Simulation summary

HfAsBi (P4/nmm) was studied in PBEsol, where its E<sub>f</sub> equals -0.23 eV per atom.

Within r2SCAN+rVV10, Sc4SeS3Cl4 (Fmm2) is found to have an E<sub>f</sub> of -2.35 eV per atom.

Ca<sub>3</sub>SeC<sub>3</sub> (P-6m2) was studied in rev-vdW-DF2, where its E<sub>f</sub> equals -0.66 eV per atom.

Within SevenNet-0 (machine-learned potential), ordered Mg<sub>0.6</sub>Zn<sub>0.4</sub>Se<sub>0.4</sub>Te<sub>0.6</sub> (Imm2) is found to have an E<sub>f</sub> of -0.82 eV per atom.

AlB<sub>2</sub>N<sub>2</sub>P (I-4m2) was studied in LDA (remark: doubtful: it includes the strain energy of another functional's geometry), where its E<sub>f</sub> equals -0.84 eV per atom.

Within r²SCAN, Pd<sub>2</sub>B (Pnnm) is found to have an E<sub>f</sub> of -0.28 eV per atom.

Rb<sub>2</sub>AuAgS<sub>2</sub> (C2/m) was studied in optB88-vdW, where its E<sub>f</sub> equals -0.84 eV per atom.

Mg<sub>2</sub>HgGe (Fm-3m) was studied in r²SCAN, where its E<sub>f</sub> equals -0.14 eV per atom.

Cu<sub>2</sub>ZnSiS<sub>3</sub>Se (Cm) was studied in PET-MAD-S 1.6+D3(BJ) (machine-learned potential), where its E<sub>f</sub> equals -0.67 eV per atom.

Within HSE06, Mn<sub>2</sub>Sn (P4/nmm) (remark: doubtful) is found to have an E<sub>f</sub> of -0.03 eV per atom.

Within r²SCAN, Sc<sub>3</sub>LuO<sub>6</sub> (P3m1) is found to have an E<sub>f</sub> of -3.74 eV per atom.

Within rMS-RPBEl, Ni6Ga4AlIn (I4/mmm) (remark: doubtful: it includes the strain energy of another functional's geometry) is found to have an E<sub>f</sub> of -0.39 eV per atom.

Within rVV10, SnIn<sub>2</sub>Te<sub>4</sub> (R-3m) is found to have an E<sub>f</sub> of -0.25 eV per atom.

Mg<sub>2</sub>PtZn (P4/mmm) was studied in PET-MAD-S 1.6 (machine-learned potential), where its E<sub>f</sub> equals -0.54 eV per atom.

InAl<sub>3</sub>Ga<sub>3</sub>P<sub>4</sub>Sb<sub>3</sub> (Cm) was studied in PBEsol, where its E<sub>f</sub> equals -0.25 eV per atom.

Within LDA, CrNiSe<sub>2</sub> (P-31m) (remark: not the ground state) is found to have an E<sub>f</sub> of -0.23 eV per atom.

In2GaBBi2Sb2 (Pmm2) was studied in AM05 (remark: doubtful: it includes the strain energy of another functional's geometry), where its E<sub>f</sub> equals 0.24 eV per atom.

Ru2AgCu3 (Amm2) was studied in r²SCAN, where its E<sub>f</sub> equals 0.47 eV per atom.

Within MACE-MPA-0 (machine-learned potential), Ni<sub>5</sub>As (Cmmm) is found to have an E<sub>f</sub> of -0.10 eV per atom.

Within PET-OMat-S (machine-learned potential), SrSbH (R3m) is found to have an E<sub>f</sub> of -0.54 eV per atom.

Ag<sub>3</sub>In<sub>2</sub>GaS<sub>6</sub> (C2/m) was studied in r²SCAN, where its E<sub>f</sub> equals -0.53 eV per atom.

In6Sb2SeS3 (Amm2) was studied in PBEsol, where its E<sub>f</sub> equals -0.32 eV per atom.

Within PBEsol, IrRh<sub>4</sub>Al<sub>5</sub> (P4/m) is found to have an E<sub>f</sub> of -1.06 eV per atom.

CuAgZnGeS4 (I-4) was studied in PBEsol, where its E<sub>f</sub> equals -0.43 eV per atom.

Rh<sub>3</sub>CuIn<sub>4</sub> (P4/mmm) was studied in r²SCAN, where its E<sub>f</sub> equals -0.37 eV per atom.

Within LDA, Li2AgInCl6 (R3) (remark: doubtful: it includes the strain energy of another functional's geometry) is found to have an E<sub>f</sub> of -1.42 eV per atom.

CaSrSb (I4/mmm) was studied in PET-OMAD-S (machine-learned potential), where its E<sub>f</sub> equals -0.83 eV per atom.

CaLaRhCo (Amm2) was studied in WC (remark: doubtful: it includes the strain energy of another functional's geometry), where its E<sub>f</sub> equals -0.18 eV per atom.

Sr<sub>2</sub>ScO<sub>3</sub>Cl (P4/nmm) was studied in r2SCAN+D3(BJ)-ATM (remark: doubtful: it includes the strain energy of another functional's geometry), where its E<sub>f</sub> equals -3.39 eV per atom.

Within SCAN+rVV10, Pt<sub>5</sub>Pd (Cmmm) (remark: doubtful: it includes the strain energy of another functional's geometry) is found to have an E<sub>f</sub> of -0.01 eV per atom.

Zr<sub>3</sub>CN (R-3) was studied in HSE06, where its E<sub>f</sub> equals -1.12 eV per atom.

Within PBEsol, Ge<sub>3</sub>PO<sub>4</sub>F<sub>3</sub> (P1) is found to have an E<sub>f</sub> of -1.91 eV per atom.